Q: What does DFT (r2SCAN) give for Zr4AuC2Bi (space group P-6m2)?
A: The electrons per atom (filled shells, Zr 4d) is 3.0, the band centre from the Fermi level (filled shells, Zr 4d) is -2.79 eV, the electrons per atom (filled shells, Au 5d) is 9.6, the band centre from the Fermi level (filled shells, Au 5d) is -4.83 eV, the electrons per atom (filled shells, C 2p) is 3.3 and the band centre from the Fermi level (filled shells, C 2p) is -3.37 eV.

Task: estimate the DFT (r2SCAN) result for ZnP (space group #2).
Answer: electrons per atom (filled shells, Zn 3d) 10, band centre from the Fermi level (filled shells, Zn 3d) -7.83 eV, electrons per atom (filled shells, P 3p) 4.2 and band centre from the Fermi level (filled shells, P 3p) -4.03 eV

Task: estimate the DFT (r2SCAN) result for SrPd2GaSb (space group #129).
Answer: electrons per atom (filled shells, Pd 4d) 9.4, band centre from the Fermi level (filled shells, Pd 4d) -3.27 eV, electrons per atom (filled shells, Ga 4s) 1.3, band centre from the Fermi level (filled shells, Ga 4s) -6.44 eV, electrons per atom (filled shells, Ga 4p) 2.2 and band centre from the Fermi level (filled shells, Ga 4p) -2.72 eV

Task: estimate the DFT (r2SCAN) result for Mg3RhPd2Ga3 (space group #189).
Answer: electrons per atom (filled shells, Rh 4d) 8.5, band centre from the Fermi level (filled shells, Rh 4d) -2.73 eV, electrons per atom (filled shells, Pd 4d) 9.5, band centre from the Fermi level (filled shells, Pd 4d) -3.34 eV, electrons per atom (filled shells, Ga 4s) 1.3 and band centre from the Fermi level (filled shells, Ga 4s) -6.53 eV

Task: estimate the r²SCAN+rVV10 result for C8H12N6O4 (space group #14).
Answer: electrons per atom (filled shells, N 2p) 3.6 and band centre from the valence band top (filled shells, N 2p) -4.01 eV

Q: What does r²SCAN+rVV10 give for In2ZrI4Cl2 (space group C2/m)?
A: The electrons per atom (filled shells, Cl 3p) is 5.4 and the band centre from the valence band top (filled shells, Cl 3p) is -2.79 eV.

Task: estimate the DFT (r2SCAN) result for Sc2V4Fe3C3 (space group #15).
Answer: electrons per atom (filled shells, Sc 3d) 1.9, band centre from the Fermi level (filled shells, Sc 3d) -2.27 eV, electrons per atom (filled shells, V 3d) 3.9, band centre from the Fermi level (filled shells, V 3d) -2.48 eV, electrons per atom (filled shells, Fe 3d) 6.7 and band centre from the Fermi level (filled shells, Fe 3d) -2.50 eV

Task: estimate the DFT (r2SCAN) result for Nb3Fe8Ga (space group #156).
Answer: electrons per atom (filled shells, Nb 4d) 4.3, band centre from the Fermi level (filled shells, Nb 4d) -2.52 eV, electrons per atom (filled shells, Fe 3d) 6.7, band centre from the Fermi level (filled shells, Fe 3d) -2.59 eV, electrons per atom (filled shells, Ga 4s) 1.2 and band centre from the Fermi level (filled shells, Ga 4s) -7.25 eV

Q: What does r²SCAN+U give for Tl2FeTiO6 (space group R3)?
A: The electrons per atom (filled shells, Tl 6s) is 1.0, the band centre from the Fermi level (filled shells, Tl 6s) is -5.69 eV, the electrons per atom (filled shells, Tl 6p) is 0.7, the band centre from the Fermi level (filled shells, Tl 6p) is -4.71 eV, the electrons per atom (filled shells, Fe 3d) is 5.6 and the band centre from the Fermi level (filled shells, Fe 3d) is -7.23 eV.

Task: estimate the DFT (r2SCAN) result for ScPd8In2 (space group #12).
Answer: electrons per atom (filled shells, In 5p) 2.0 and band centre from the Fermi level (filled shells, In 5p) -3.70 eV

Q: What does r²SCAN+rVV10 give for Ta2PdSe4S2 (space group C2/m)?
A: The electrons per atom (filled shells, Pd 4d) is 8.9, the band centre from the Fermi level (filled shells, Pd 4d) is -3.41 eV, the electrons per atom (filled shells, Ta 5d) is 3.7, the electrons per atom (filled shells, Se 4p) is 4.3, the band centre from the Fermi level (filled shells, Se 4p) is -3.21 eV and the electrons per atom (filled shells, S 3p) is 4.4.

Q: What does r²SCAN+rVV10 give for antimony selenide iodide (space group #62)?
A: The electrons per atom (filled shells, Sb 5s) is 1.9, the band centre from the valence band top (filled shells, Sb 5s) is -8.05 eV, the electrons per atom (filled shells, Sb 5p) is 2.5, the electrons per atom (filled shells, Se 4p) is 4.4, the band centre from the valence band top (filled shells, Se 4p) is -2.39 eV and the electrons per atom (filled shells, I 5p) is 5.3.

Q: What does DFT (r2SCAN) give for V2Mn3CoGa2 (space group #160)?
A: The electrons per atom (filled shells, Ga 4s) is 1.3, the band centre from the Fermi level (filled shells, Ga 4s) is -7.76 eV, the electrons per atom (filled shells, Ga 4p) is 3.0 and the band centre from the Fermi level (filled shells, Ga 4p) is -3.57 eV.

Q: What does r²SCAN+U give for K2SrPuO4 (space group P2/m)?
A: The electrons per atom (filled shells, K 3p) is 5.9, the band centre from the valence band top (filled shells, K 3p) is -13.47 eV, the electrons per atom (filled shells, Pu 6d) is 1.4, the band centre from the valence band top (filled shells, Pu 6d) is -2.85 eV, the electrons per atom (filled shells, Pu 5f) is 4.8 and the band centre from the valence band top (filled shells, Pu 5f) is -1.06 eV.

Task: estimate the r²SCAN+rVV10 result for CsRb2BiBr6 (space group P21/c).
Answer: electrons per atom (filled shells, Bi 6p) 2.0, electrons per atom (filled shells, Br 4p) 5.6 and band centre from the valence band top (filled shells, Br 4p) -1.10 eV

Task: estimate the r²SCAN+U result for ZnMnSnO4 (space group #91).
Answer: electrons per atom (filled shells, Zn 3d) 9.9, band centre from the valence band top (filled shells, Zn 3d) -4.68 eV, electrons per atom (filled shells, Mn 3d) 5.2, band centre from the valence band top (filled shells, Mn 3d) -1.99 eV, electrons per atom (filled shells, Sn 5s) 0.6 and band centre from the valence band top (filled shells, Sn 5s) -7.05 eV

Task: estimate the DFT (r2SCAN) result for Ba2Pt2Ag (space group Immm).
Answer: electrons per atom (filled shells, Ba 5p) 6.0, band centre from the Fermi level (filled shells, Ba 5p) -13.97 eV, electrons per atom (filled shells, Pt 5d) 9.4, band centre from the Fermi level (filled shells, Pt 5d) -2.72 eV, electrons per atom (filled shells, Ag 4d) 9.9 and band centre from the Fermi level (filled shells, Ag 4d) -5.02 eV

Task: estimate the r²SCAN+U result for CeU3O8 (space group #65).
Answer: electrons per atom (filled shells, Ce 5d) 1.2, band centre from the Fermi level (filled shells, Ce 5d) -5.18 eV, electrons per atom (filled shells, Ce 4f) 1.1, band centre from the Fermi level (filled shells, Ce 4f) -0.85 eV, electrons per atom (filled shells, U 6d) 1.4 and band centre from the Fermi level (filled shells, U 6d) -5.60 eV

Q: What does DFT (r2SCAN) give for AgGa4Al5 (space group #12)?
A: The electrons per atom (filled shells, Ag 4d) is 9.8, the band centre from the Fermi level (filled shells, Ag 4d) is -5.87 eV, the electrons per atom (filled shells, Ga 4s) is 1.2, the band centre from the Fermi level (filled shells, Ga 4s) is -5.63 eV, the electrons per atom (filled shells, Ga 4p) is 2.0 and the band centre from the Fermi level (filled shells, Ga 4p) is -4.53 eV.

Task: estimate the r²SCAN+U result for Tl3MoF7 (space group #8).
Answer: electrons per atom (filled shells, Tl 6s) 1.8, band centre from the valence band top (filled shells, Tl 6s) -3.12 eV, electrons per atom (filled shells, Tl 6p) 0.4, band centre from the valence band top (filled shells, Tl 6p) -4.22 eV, electrons per atom (filled shells, Mo 4d) 3.4 and band centre from the valence band top (filled shells, Mo 4d) -3.79 eV

Task: estimate the DFT (r2SCAN) result for Zr8C4O (space group #115).
Answer: electrons per atom (filled shells, Zr 4d) 2.8, band centre from the Fermi level (filled shells, Zr 4d) -2.39 eV, electrons per atom (filled shells, C 2p) 3.3, band centre from the Fermi level (filled shells, C 2p) -3.22 eV, electrons per atom (filled shells, O 2p) 4.9 and band centre from the Fermi level (filled shells, O 2p) -6.53 eV

Q: What does DFT (r2SCAN) give for Ca3Ir2C (space group #15)?
A: The electrons per atom (filled shells, Ir 5d) is 8.3, the band centre from the Fermi level (filled shells, Ir 5d) is -2.69 eV, the electrons per atom (filled shells, C 2p) is 3.4 and the band centre from the Fermi level (filled shells, C 2p) is -4.37 eV.

Q: What does DFT (r2SCAN) give for La2Cu2O2SeS (space group #99)?
A: The electrons per atom (filled shells, La 5d) is 1.3, the band centre from the valence band top (filled shells, La 5d) is -3.95 eV, the electrons per atom (filled shells, La 4f) is 0.2, the band centre from the valence band top (filled shells, La 4f) is -2.98 eV, the electrons per atom (filled shells, Cu 3d) is 9.8 and the band centre from the valence band top (filled shells, Cu 3d) is -2.09 eV.

Q: What does r²SCAN+rVV10 give for CdH2SBr2 (space group Cmc21)?
A: The electrons per atom (filled shells, Br 4p) is 5.6 and the band centre from the valence band top (filled shells, Br 4p) is -1.18 eV.

Q: What does DFT (r2SCAN) give for Cu2Al (space group #139)?
A: The electrons per atom (filled shells, Cu 3d) is 9.7, the band centre from the Fermi level (filled shells, Cu 3d) is -3.73 eV, the electrons per atom (filled shells, Al 3p) is 2.7 and the band centre from the Fermi level (filled shells, Al 3p) is -4.35 eV.

Q: What does DFT (r2SCAN) give for Rb2SnO2 (space group P212121)?
A: The electrons per atom (filled shells, O 2p) is 5.2 and the band centre from the valence band top (filled shells, O 2p) is -2.21 eV.

Q: What does DFT (r2SCAN) give for ScNb5C3 (space group #12)?
A: The electrons per atom (filled shells, Sc 3d) is 1.8, the band centre from the Fermi level (filled shells, Sc 3d) is -2.30 eV, the electrons per atom (filled shells, Nb 4d) is 4.0, the band centre from the Fermi level (filled shells, Nb 4d) is -2.66 eV, the electrons per atom (filled shells, C 2p) is 3.2 and the band centre from the Fermi level (filled shells, C 2p) is -4.05 eV.

Task: estimate the DFT (r2SCAN) result for NaBaFe4As4 (space group Cmmm).
Answer: electrons per atom (filled shells, As 4p) 4.3 and band centre from the Fermi level (filled shells, As 4p) -3.41 eV

Task: estimate the DFT (r2SCAN) result for K2Tl2OsO6 (space group #12).
Answer: electrons per atom (filled shells, K 3p) 5.9, band centre from the valence band top (filled shells, K 3p) -12.68 eV, electrons per atom (filled shells, Tl 6s) 1.6, band centre from the valence band top (filled shells, Tl 6s) -3.86 eV, electrons per atom (filled shells, Tl 6p) 0.6 and band centre from the valence band top (filled shells, Tl 6p) -2.98 eV

Q: What does DFT (r2SCAN) give for LaPd2ZnAl (space group #119)?
A: The electrons per atom (filled shells, La 5d) is 2.1, the band centre from the Fermi level (filled shells, La 5d) is -2.44 eV, the electrons per atom (filled shells, La 4f) is 0.2, the band centre from the Fermi level (filled shells, La 4f) is -1.98 eV, the electrons per atom (filled shells, Pd 4d) is 9.4 and the band centre from the Fermi level (filled shells, Pd 4d) is -3.55 eV.

Q: What does DFT (r2SCAN) give for Dy3CuSiS7 (space group #173)?
A: The electrons per atom (filled shells, Dy 5d) is 1.8, the electrons per atom (filled shells, Cu 3d) is 9.7, the band centre from the valence band top (filled shells, Cu 3d) is -1.81 eV, the electrons per atom (filled shells, Si 3p) is 2.2, the electrons per atom (filled shells, S 3p) is 4.7 and the band centre from the valence band top (filled shells, S 3p) is -2.82 eV.

Task: estimate the DFT (r2SCAN) result for Mg6Au5Sn (space group #71).
Answer: electrons per atom (filled shells, Au 5d) 9.8, band centre from the Fermi level (filled shells, Au 5d) -5.09 eV, electrons per atom (filled shells, Sn 5s) 1.8, band centre from the Fermi level (filled shells, Sn 5s) -7.66 eV, electrons per atom (filled shells, Sn 5p) 3.9 and band centre from the Fermi level (filled shells, Sn 5p) -3.24 eV